DFT results

## Cu$_{2}$PSe$_{4}$ in I$\bar{4}$2m, Te$_{Se}$, 1 of 20 replaced
r2SCAN results
N(E) within ~0.4 eV of E$_{F}$: 0.637 states/eV per atom

## In$_{4}$NP$_{2}$As (010) surface in Cm, 10.1 Å thick layer
PBEsol results
surface energy per unit area: 0.56 J m⁻²

## HfSHBr, nanosheet
r2SCAN results
lattice parameter a: 3.523 angstrom
thickness d from the bottommost to the topmost atom: 3.498 angstrom

## cesium gold fluoride CsAuF$_{6}$ in R$\bar{3}$, (11$\bar{2}$0)-oriented surface, 4.0 Å thick layer
PET-MAD-S 1.6+D3(BJ) (machine-learned potential) results
surface energy per unit area: 0.18 J m⁻²